DFT results

When the Pt-Al compound Pt2Al3 (P-3m1) (stoichiometric composition) is calculated with r2SCAN + transition-state theory with r2SCAN vibrations (remark: this method missed its lab check on diffusion in compounds; a lower path may exist), the local Arrhenius slope −k_B ∂ln D/∂(1/T) at 300 °C for net-transport, non-tracer D of Pt within the basal plane is 3.79 eV, the log10 D of Pt (D in cm²/s, net transport, not tracer) at 100 °C, perpendicular to the c axis is -51.8, the log10 D of Pt (D in cm²/s, net transport, not tracer) at 300 °C, perpendicular to the c axis is -33.9, the log10 D of Pt (D in cm²/s, net transport, not tracer) at 400 °C, perpendicular to the c axis is -29.0, the in-plane (basal) D_0 for net mass transport of Pt, non-tracer is 0.3 cm²/s and the basal-plane activation volume ΔV* of the net-transport diffusion coefficient of Pt (not the tracer coefficient) is -0.22 atomic volumes.